{"formula": "SmB₆O₈[B(OH)₃](OH)₅", "sg": "P-1, #2", "xc": "r2SCAN+rVV10", "hole DOS mass mdh [m_e]": 9.4, "effective density of states for holes at room temperature [per cm³]": 7.2e+20, "valence-band separation Ev1 − Ev2 [eV]": 0.02}